First-principles data

Ni$_3$Sn in Pmmn, (001) surface plane, t$_{film}$ = 13.5 Å / r2SCAN-L / work function 4.63 eV
CaYIr, (110) film, about 7 Å thick, with La for the outermost Ca / DFT (r2SCAN) / work function 3.17 eV